| compound | method | remark | result |
|---|---|---|---|
| bond cleavage in SiBrCH3* to yield CH3* and SiBr* on the Si-terminated HfSi(210) slab (bulk cell with b < c < a) | harmonic transition-state theory on r²SCAN+rVV10//rev-vdW-DF2 | the same calculation in rev-vdW-DF2 missed its lab check on barriers | log10 of the forward rate constant in s⁻¹ (200 °C) -1.9; log10 of the forward rate constant in s⁻¹ (300 °C) 0.7; log10 of the forward rate constant in s⁻¹ (400 °C) 2.5; log10 of the backward rate constant in s⁻¹ (300 °C, per site at unit coverages) 8.5 |
| Ta(CO)2* decomposition to Ta(CO)* and CO* over the N-terminated (10-11) facet of epsilon-TaN | harmonic transition-state theory on r²SCAN+rVV10//rev-vdW-DF2 | the same calculation in rev-vdW-DF2 missed its lab check on barriers | log10 of the forward rate constant in s⁻¹ (200 °C) 2.8; log10 of the forward rate constant in s⁻¹ (300 °C) 4.7; log10 of the forward rate constant in s⁻¹ (400 °C) 6.0 |